Simulation summary

With PBEsol, we obtain for the band of the O-H stretch of OH bonded to Si (2 modes per cell) at the reacting site before the step O-H* + SiMe3(NC4H8) → O-SiMe2(NC4H8)* + CH4 on a-SiO2 (4.1 OH/nm²) (computational cell 1.5 nm² in area) (remark: not checked against measurements; one small patch, and a learned potential made the glass; rough, from few k-points) an in-plane IR intensity per cell (x + y) of 110 km/mol.